{"formula": "MgVSi2O6", "sg": "C2/c", "xc": "r2SCAN+U", "mean Bader basin volume (Mg) [Å³]": 4.6, "mean Bader basin volume (V) [Å³]": 11.2, "mean Bader basin volume (Si) [Å³]": 2.8, "mean Bader basin volume (O) [Å³]": 14.6}